Crystal, System, Theory, Remark, Result
H₃PO₄-assisted hydrolysis of the Ge–Si bond in the SiGe cluster model Ge(OH)₃-SiH₃ in aqueous solution, "1 M etchant, +3 explicit H2O, direct reaction, no adduct formed", ωB97M-V/SMD//B3LYP-D4, this method missed its lab check; ωB97M-V's barriers for Ge and SiGe are far above those from measured etch rates, "ΔG‡ at 25 °C (maximum rise in G from the reactants or any prior minimum) 182.1 kJ mol⁻¹; log10 of the per-bond transition state theory rate in s⁻¹ at 25 °C in 1 M etchant -19.1; log10 of the bimolecular Eyring rate constant per bond (L mol⁻¹ s⁻¹, 25 °C, dilute limit) -19.1"
the aqueous cleavage of the Si-Si bond of SiH(OSiH3)2-SiH3 (a cluster model of silicon's native oxide) by water (helped by H3PO4), "3 further explicit waters, etchant at 1 mol/L, associative path", ωB97M-V/C-PCM//B3LYP-D4, this method missed its lab check, ΔG‡ at 25 °C (maximum rise in G from the reactants or any prior minimum) 118.6 kJ mol⁻¹; log10 of the per-bond transition state theory rate in s⁻¹ at 25 °C in 1 M etchant -8.0
"the aqueous cleavage of the Ge-Ge bond of GeH2-Ge on an edge of a ten-atom cage cut from germanium and capped with H, as on a (100) face (a cluster model of germanium) by HF2⁻", "3 further explicit waters, etchant at 1 mol/L, direct path with no adduct", PBE0-D3(BJ)/SMD//B3LYP-D4, "this method missed its lab check; rough, as its top isn't a saddle; ωB97M-V's barriers for Ge and SiGe are far above those from measured etch rates", ΔG‡ at 25 °C (maximum rise in G from the reactants or any prior minimum) 148.9 kJ mol⁻¹; log10 of the per-bond transition state theory rate in s⁻¹ at 25 °C in 1 M etchant -13.3
H₃O⁺-assisted cleavage of the Ga–O bond by HF in water for the Ga(OH)F(H₂O)-OGa(OH)₂(H₂O) cluster model of Ga₂O₃, "1 M pre-complexed etchant, +3 explicit H2O, new metal-ligand bond forms first", ωB97M-V/SMD//B3LYP-D4, "this method missed its lab check; the metal has fewer neighbors than in many solids, so may react far more easily than its film; the metal may hold too few waters; ωB97M-V's barriers on metals are below measured ones; forms with a further bridge, which can be much lower, were left out", ΔG‡ at 25 °C (maximum rise in G from the reactants or any prior minimum) 37.3 kJ mol⁻¹; log10 of the per-bond transition state theory rate in s⁻¹ at 25 °C with 1 M preformed etchant complex 6.3
aqueous cleavage of the Si-O bond of Si(CH=CH2)(CH3)2-OSiH3 (a cluster model of a silylated oxide or low-k film) by water, "pure water, 3 explicit water molecules added, associative alternative to the lowest pathway identified", ωB97M-V/SMD//B3LYP-D4, this method missed its lab check, ΔG‡ at 25 °C (maximum rise in G from the reactants or any prior minimum) 140.4 kJ mol⁻¹
"Si-N bond cleavage in Si(NHSiH₃)₂(OH)-NHSiH₃ (silicon nitride cluster model) by H₂O₂ in water, O-O bond of H₂O₂ retained", "3 extra explicit H2O, [etchant] = 1 M, associative pathway", PBE0-D3(BJ)/SMD//B3LYP-D4, this method missed its lab check; ωB97M-V's Si-N barriers are far below those from measured etch rates, ΔG‡ at 25 °C (maximum rise in G from the reactants or any prior minimum) 92.8 kJ mol⁻¹; log10 of the per-bond transition state theory rate in s⁻¹ at 25 °C in 1 M etchant -3.5
the aqueous cleavage of the Si-Si bond of Si(SiH3)(OH)2-SiH3 (a cluster model of silicon) by HF, "4 further explicit waters, etchant at 1 mol/L, an alternative to the lowest path found, associative path", LC-ωPBE-D3(BJ)/SMD//B3LYP-D4, this method missed its lab check, ΔG‡ at 25 °C (maximum rise in G from the reactants or any prior minimum) 91.6 kJ mol⁻¹
the aqueous cleavage of the Si-N bond of Si(NHSiH3)2(NH2)-NHSiH3 (a cluster model of silicon nitride) by H3PO4 with H3O⁺, "3 further explicit waters, etchant at 1 mol/L, its parts already together, an alternative to the lowest path found, associative path", r2SCAN-D4/SMD//B3LYP-D4, "this method missed its lab check; rough, as a constrained structure stands in for a saddle; ωB97M-V's Si-N barriers are far below those from measured etch rates", ΔG‡ at 25 °C (maximum rise in G from the reactants or any prior minimum) 49.4 kJ mol⁻¹
the aqueous cleavage of the Si-O bond of SiH2(SiH3)-OH (a cluster model of silicon) by water, "3 further explicit waters, in pure water, an alternative to the lowest path found, direct path with no adduct", DLPNO-CCSD(T)/CBS//B3LYP-D4 plus ωB97M-V/SMD solvation, this method missed its lab check, ΔG‡ at 25 °C (maximum rise in G from the reactants or any prior minimum) 108.9 kJ mol⁻¹
aqueous-phase scission of the indium–oxygen bond in In(OH)₂(H₂O)-OIn(OH)₂(H₂O) (a molecular model for In₂O₃) by H₃PO₄, "3 additional explicit water molecules, 1 M etchant, alternative to the lowest pathway found, incoming group binds to the metal first", ωB97M-V/SMD//B3LYP-D4, "this method missed its lab check; the metal has fewer neighbors than in many solids, so may react far more easily than its film; the metal may hold too few waters; ωB97M-V's barriers on metals are below measured ones; forms with a further bridge, which can be much lower, were left out", ΔG‡ at 25 °C (maximum rise in G from the reactants or any prior minimum) 47.5 kJ mol⁻¹
water-induced splitting of the Si–N linkage of SiF₃-NHSi(NH₂)₃ (a molecular model of silicon nitride) in aqueous media, "in neat water with 3 additional explicit waters, associative route", ωB97M-V/C-PCM//B3LYP-D4, this method missed its lab check; ωB97M-V's Si-N barriers are far below those from measured etch rates, ΔG‡ at 25 °C (maximum rise in G from the reactants or any prior minimum) 56.9 kJ mol⁻¹; log10(k_Eyring/s⁻¹) per bond at 25 °C in pure water 2.8
rupture of the Y–O linkage of Y(OH)₂(H₂O)–OSi(OH)₃ (a molecular model of yttrium silicate) on reaction with H₃PO₄ in water, "extra explicit waters: 3, etchant: 1 M, path: new group binds to the metal first", r2SCAN-D4/SMD//B3LYP-D4, "this method missed its lab check; the metal has fewer neighbors than in many solids, so may react far more easily than its film; the metal may hold too few waters; ωB97M-V's barriers on metals are below measured ones; forms with a further bridge, which can be much lower, were left out", ΔG‡ at 25 °C (maximum rise in G from the reactants or any prior minimum) 39.4 kJ mol⁻¹; log10 of the per-bond transition state theory rate in s⁻¹ at 25 °C in 1 M etchant 5.9